r²SCAN run on Hf2NSc (P2/m, no. 10) finished: E_form = -1.09 eV per atom
r2SCAN+U run on InNiO3 (P31c, no. 159) finished: E_form = -1.42 eV per atom
r²SCAN run on Ge2TaV (Cmcm, no. 63) finished: E_form = -0.21 eV per atom
r2SCAN+rVV10 run on La2SnO5 (P-1) finished: E_form = -3.10 eV per atom
r2SCAN+U run on As2O5V (Cmc21, no. 36) finished: E_form = -1.75 eV per atom
r2SCAN+U run on Fe2MnO4 (P3m1, no. 156) finished: E_form = -1.73 eV per atom [lab value: Fe2MnO4 (spinel, Fd-3m): formation enthalpy = -292.8 kcal/mol, or -1.814 eV/atom (298 K, galvanic cell EMF)]
r²SCAN run on Nb7Ge3 (P21/m) finished: E_form = -0.46 eV per atom
r²SCAN run on BaZnSb2O5 (C2/c) finished: E_form = -1.84 eV per atom
r2SCAN+rVV10 run on Bi2S5 (P1, no. 1) finished: E_form = -0.30 eV per atom
r²SCAN run on ZnThO3 (Pnma) finished: E_form = -3.01 eV per atom
r²SCAN run on Pd3AgGe (P4/nmm) finished: E_form = -0.34 eV per atom
r2SCAN+rVV10 run on CoScVS4 (Cm) finished: E_form = -1.30 eV per atom
r²SCAN run on VPd2 (Cmcm) finished: E_form = -0.30 eV per atom
r2SCAN+rVV10 run on O7W2Zr (P21, no. 4) finished: E_form = -2.68 eV per atom
r2SCAN+rVV10 run on La2O6RhY (P21/c, no. 14) finished: E_form = -3.12 eV per atom
r²SCAN run on Na3Ni2O6 (C2/m) finished: E_form = -1.13 eV per atom
r²SCAN run on HfTi2O6 (R-3m) finished: E_form = -3.21 eV per atom
r²SCAN run on Ni4P4Ti3 (Pm, no. 6) finished: E_form = -1.02 eV per atom
r2SCAN+rVV10 run on S5Sc2Zn2 (Cc, no. 9) finished: E_form = -1.62 eV per atom
r²SCAN run on Nb4Ni4P4Ta (I4/m, no. 87) finished: E_form = -0.92 eV per atom
r²SCAN run on LiSc2VN4 (C2/m), no spin finished: E_form = -1.42 eV per atom
r2SCAN+U+rVV10 run on BCuO3 (Pmma, no. 51) finished: E_form = -1.50 eV per atom
r²SCAN run on Mo31N48V14 (P-31m, no. 162) finished: E_form = -0.79 eV per atom
r²SCAN run on Al2B2Ga2Mn4Mo2Zn3 (Cmmm, no. 65) finished: E_form = -0.23 eV per atom